Ag₂ZnGa [I4̄m2] by MACE-MPA-0 (machine-learned potential) => lowest optical phonon at the zone centre (negative if imaginary) 72.58 cm⁻¹
BeAg₂SnO₄ [I4̄], at the lattice parameters of BeAg₂GeO₄ by r²SCAN => mean distance to the nearest neighbour 1.814 Å, mean distance from the Sn site to its 4 nearest neighbours 1.931 Å
TmLa₂O₄I [P4/mmm] by SevenNet-l3i5 (machine-learned potential) => energy of formation -3.19 eV/atom
BaSrZr₂O₆ [R3] by HSE06+BSE => binding energy of the lowest direct exciton 0.910 eV, energy of the lowest bright exciton 5.307 eV, refractive index at 589 nm with excitons 2.066
RhAu [I4₁/amd] by PET-OMat-S (machine-learned potential) => lowest optical phonon at the zone centre (negative if imaginary) 116.6 cm⁻¹
K₂NaLiSe₂ [P4̄m2] by GW (G₀W₀@r2SCAN) => theoretical band gap 4.26 eV
TiMoS₃Se [P3m1] by GFN1-xTB (tight binding) (remark: doubtful: it relaxed to a cell whose proportions differ from the given one's by over 8%; without LO-TO splitting) => top optical phonon 360 cm-1
LaFeGa₅ [P4/mmm] by HSE (remark: not the ground state; doubtful) => theoretical band gap 0.00 eV
In₃Ga₂AlSb₆ [Pmm2] by HSE => theoretical band gap 0.67 eV
Sc4BiSb3Se4 [I4mm] by r2SCAN+SOC => energy of formation -1.22 eV/atom
BeZnTe2 [Pmc21] by HSE => theoretical smallest direct gap 2.757 eV, hole mass (harmonic mean over directions) 0.344 m_e
L12 Pt3Ni [Pm-3m] by r²SCAN => lattice constant a 3.852 Å, density 18.70 g/cm³, mean distance to the nearest neighbour 2.724 Å, shortest distance from Pt to its first shell of neighbours 2.724 Å, longest distance from Pt to its first shell of neighbours 2.724 Å